Simulation summary

| formula | symmetry | case | theory | remark | result | expt. |
|---|---|---|---|---|---|---|
| La2SiO5 | C2/c | +1.5% biaxial strain in the (001) plane | r²SCAN | - | minimum optical phonon frequency ω_min at the Γ point (imaginary modes negative) 50.49 cm-1; mean high-frequency relative permittivity 3.331; static refractive index n(0) averaged over directions 1.825 | unstrained La2SiO5 (P21/c): refractive index 1.875 (at 589 nm, greatest principal value) |
| KIn3P2Te2 | No. 115 | - | N12 | without LO-TO splitting | highest Γ-point phonon frequency 308 cm-1 | - |